When the (10-10) surface of MgZnO2 (R-3m) (4.3 Å film) is calculated with PBE+D3(BJ), the surface energy σ is 2.61 J/m^2.

When the (11-20) surface of NbMoN2 (P-6m2) (5.8 Å slab) is calculated with r²SCAN, the surface energy σ is 2.43 J/m^2.

When the (001) surface of CrSi (P213) (6.8 Å film) is calculated with WC (remark: doubtful: it includes the strain energy of another functional's geometry), the surface energy σ is 2.56 J/m^2.

When the (110) surface of TaNbRu2 (P4/mmm) (6.5 Å slab) is calculated with PBEsol (remark: doubtful: it includes the strain energy of another functional's geometry), the surface energy σ is 2.73 J/m^2.

We ran revPBE on the (110) surface of Ba2InBi (Amm2) (5.4 Å slab) (remark: doubtful: it includes the strain energy of another functional's geometry) and found that its surface energy σ is 0.31 J/m^2.

We ran PBEsol on the (100) surface of Ga2NP (Pmn21) (3.5 Å slab) and found that its surface energy σ is 0.51 J/m^2.

We ran LDA on the (10-10) surface of wurtzite zinc oxide (P63mc) (11.4 Å slab) and found that its surface energy σ is 1.17 J/m^2.

We ran PBEsol on the (100) surface of BaBiO2Br (I4mm) (4.1 Å slab) and found that its surface energy σ is 0.42 J/m^2.